[r2SCAN] MgAgBi (P4/nmm), (001) slab, 20.6 Å thin film: average nearest-neighbor distance = 2.949 Å, film thickness (nucleus to nucleus) = 17.95 Å, shortest interatomic distance = 2.883 Å
[HSE06] BaAl2S4, (100) film, around 8 Å in thickness, indices relative to the ordered structure's axes, outermost S exchanged for Te: computed minimum direct band gap = 3.436 eV
[LDA] Cu2Al3 (P-3m1), Fe_Al (11-fold site), substitution level 1/18: DOS within ~0.4 eV of E_F = 0.312 states/eV per atom, spin polarization near E_F = -20.78 %, total spin magnetic moment of the cell = 1.683 μB, maximum spin magnetic moment on a single atom = 1.816 μB
[PBEsol] ordered Mg0.2Hg0.8Se0.2Te0.8 (Imm2), (100) slab, 4.6 Å thin film: E_vac − E_CBM = 3.78 eV
[LDA] Mo2CoRh3Cu2 (C222) (remark: doubtful: it includes the strain energy of another functional's geometry): energy of mixing ΔE_mix (reference states: MoRh2Cu and MoCo2Cu, both in space group I4/mmm) = 19.26 meV per atom
[r2SCAN] TbCuSb2 (P4/nmm): net magnetic moment μ = 1.48 μ_B/atom
[r2SCAN] Ag6BiAsO8 (R3): atomic volume = 14.3 Å^3/atom
[PBEsol] SiO2 (C2/m), Ga_Si (site 2 of 3), substitution level 1/12: substitution energy = 5.97 eV
[HISS] MAX-phase V2GaC, F_C, substitution level 1/8: DOS within ~0.4 eV of E_F = 0.405 states/eV per atom
[PBEsol] BaCaLa (P4/nmm), neutral V_La, 24-atom supercell: DOS within ~0.4 eV of E_F = 1.518 states/eV per atom
[r2SCAN] hexagonal ZrO, H_O, substitution level 1/18: lattice parameter a = 5.279 Å, c-axis length = 3.199 Å, mean distance between the dopant and its 5 nearest neighbours = 2.255 Å, relative variation of the volume per atom = -0.025 %
[PBEsol] Fe5Ni6Cu (Cmmm), (010) slab, 10.5 Å thin film: γ_surf = 2.78 J/m^2
[r2SCAN+rVV10] ordered Cd0.375Zn0.625Te (Pmm2), neutral V_Te (site 5 of 6), vs. pure elements, 32 atoms/cell: formation energy E_f = 2.81 eV
[vdW-DF3-opt2] LaNiAu2 (Cmcm), (001) slab, 15.0 Å thin film: DOS within ~0.2 eV of E_F = 0.486 states/eV per atom
[vdW-DF2] Pd5Ni (R32), (10-10) slab, 6.7 Å thin film: work function = 4.86 eV
[PBEsol] Co3Pt5 (P4/mmm): net magnetic moment μ = 0.95 μ_B/atom